First-principles data

rhombohedral ordered Mg0.5Hg0.5Te (space group R3m)
functional: r2SCAN
energy of formation: -0.62 eV/atom

tetragonal Al2TeSe2 (space group I41md)
functional: strained cells' stresses (r²SCAN+rVV10)
longitudinal modulus, as AMSET was given it: 55 GPa

sarcopside Fe3(PO4)2 (space group P21/c)
functional: r²SCAN+U
remark: the magnetic order is undecided
largest atomic moment: 3.49 μB
magnetisation: 0.31 T
lead of parallel spins over the best other order: -9 meV per magnetic atom

(110)-oriented orthorhombic Sc3CuO surface (space group Cmcm)
functional: r2SCAN
surface energy: 1.46 J/m2

orthorhombic La2TiO5
functional: r²SCAN+U+rVV10
shear modulus: 53 GPa
Young's modulus: 140 GPa

B1 CaPo
functional: r2SCAN
bulk modulus: 35 GPa

orthorhombic Nb2SbS10 (space group P21212)
functional: r²SCAN+D4
shear modulus: 7 GPa
Young's modulus: 18 GPa

(111)-oriented tetragonal Fe5Ge2B surface (space group I4/mcm)
functional: r2SCAN
surface energy: 1.39 J/m2

monoclinic VP2O7 (space group P21)
functional: r²SCAN+DMFT at 600 K with no U on the anions
photon energy at which an insulator's absorption reaches 5 per μm by DMFT: 2.8 eV
solar absorptance of an insulator's 200 nm film by DMFT: 17 %
absorption coefficient at 633 nm by DMFT: 0.2 per μm
reflectance at 633 nm by DMFT: 10 %

α-SnWO4
functional: HSE06
calculated band gap: 1.92 eV
experimental value: band gap = 1.7 eV (α (orthorhombic), indirect, approximate)

tetragonal Hf2Bi (space group I4/mmm)
functional: r²SCAN+rVV10
net moment: 0.00 μB/atom

(0001)-oriented rhombohedral In6ReO12 surface (space group R-3)
functional: r2SCAN
work function: 4.61 eV

MgMo3S4 (space group P-1)
functional: HSE06
calculated band gap: 1.86 eV

rock-salt ScC (space group Fm-3m)
functional: linear response in r²SCAN
electron-phonon coupling λ in r2SCAN: 0.60

orthorhombic perovskite LaGaO3
functional: r²SCAN with independent particles and HSE06's gap, at long wavelengths
long-wave birefringence by independent particles: 0.026
long-wave refractive index by independent particles: 2.06

monoclinic TeSe2 (space group C2), gap: HSE06, wavelength: 589, thickness: 500
functional: an independent-particle absorption spectrum with spin-orbit coupling (r²SCAN, with HSE06's shift)
calculated height of the onset of absorption above the band gap with spin-orbit coupling: 0.14 eV
refractive index at 589 nm with spin-orbit coupling: 5.89
birefringence at 589 nm with spin-orbit coupling: 0.540